Simulation summary

rVV10 predicts that SnGeSbGaTe$_{5}$ (P3m1) has a volume of 31 A^3/atom.
PBEsol+D3 predicts that a neutral In antisite on the Al site (site 1 of 2) in rhombohedral InGaAl₂O₆ (R3) (40-atom cell, μi = μi(pure element)) (remark: doubtful: it includes the strain energy of another functional's geometry) has a formation enthalpy of 4.1 eV.